trigonal Pt2VS6 (space group P-3m1) by DFT (LDA) → magnetic moment per atom 0.12 μ_B/atom
tetragonal Fe2LaBaO6 (space group P4/mmm) by hybrid DFT (HSE06) → magnetic moment per atom 0.90 μ_B/atom
tetragonal AlCoRu2 (space group P4/mmm) by PBEsol+SOC → magnetic moment per atom 0.45 μ_B/atom
monoclinic Ir5Fe3 (space group P2/m) by hybrid DFT (HSE06) → magnetic moment per atom 0.00 μ_B/atom
CrCu7 (space group Fm-3m) by DFT (LDA) → magnetic moment per atom 0.49 μ_B/atom
trigonal ReMoTiS6 (space group P3m1), using the TiMoReSe6 cell parameters by rVV10 (remark: doubtful) → magnetic moment per atom 0.01 μ_B/atom
rhombohedral Ag3NiCo4 (space group R-3m), using the Co4NiCu3 cell parameters by DFT (PBEsol) → magnetic moment per atom 0.84 μ_B/atom
orthorhombic lanthanum manganite (LaMnO3) (space group Imma) by DFT (r2SCAN) → magnetic moment per atom 0.80 μ_B/atom
tetragonal CuCoTi (space group I4mm), 7.5 GPa by DFT (r2SCAN) → magnetic moment per atom 0.22 μ_B/atom
TiMnFe4 (space group F-43m), +2.25% shear strain between [001] and [110] by AM05 → magnetic moment per atom 1.60 μ_B/atom
tetragonal Al2Rh4FeHg (space group P4/mmm) by DFT (r2SCAN) → magnetic moment per atom 0.57 μ_B/atom
cubic SnCr3 (space group Pm-3n), using the Cr3Al cell parameters by WC → magnetic moment per atom 0.00 μ_B/atom
tetragonal Ag3Ti2 (space group I4/mmm), 5 GPa by DFT (LDA) → magnetic moment per atom 0.00 μ_B/atom
triclinic C14H8Fe2N6O4S4 (space group P-1), 2 GPa by rVV10 → magnetic moment per atom 0.05 μ_B/atom
monoclinic FeLiBr2I2 (space group C2), +0.75% biaxial strain parallel to (001) by hybrid DFT (HSE06) → magnetic moment per atom 0.00 μ_B/atom
orthorhombic Ni3Cr (space group Pmmm), +1% biaxial strain parallel to (001) by DFT (LDA) → magnetic moment per atom 0.00 μ_B/atom
cubic AuFe4Mo (space group F-43m), -2% biaxial strain parallel to (001) by TM (remark: doubtful) → magnetic moment per atom 1.06 μ_B/atom
Chevrel-phase Mo6NpSe8 (space group R-3) by hybrid DFT (HSE06) → magnetic moment per atom 0.20 μ_B/atom
rhombohedral vanadium ditelluride (VTe2) (space group R3m) by r²SCAN+D3(BJ) → magnetic moment per atom 0.33 μ_B/atom
CoCu (space group Pmma), at 20 GPa by DFT (LDA) → magnetic moment per atom 0.73 μ_B/atom
hexagonal GaCr3C2 (space group P63/mmc) by GAM → magnetic moment per atom 0.78 μ_B/atom
cubic manganese monogermanide (MnGe) (space group Pm-3m) by r²SCAN-L → magnetic moment per atom 0.48 μ_B/atom [lab value: MnGe (B20, P213): saturation moment per atom = 0.95 μB (in a saturating field, 5 K, approximate; field-induced technical saturation above about 13 T, helimagnet, magnetization curves)]
YFe2Ge2 (space group I4/mmm), on the lattice of YPt2Ge2 by MGGAC → magnetic moment per atom 1.10 μ_B/atom
orthorhombic GaLi5Mn2 (space group Pbam), using the Mn2Ag5Ga cell parameters by hybrid DFT (HSE06) → magnetic moment per atom 0.00 μ_B/atom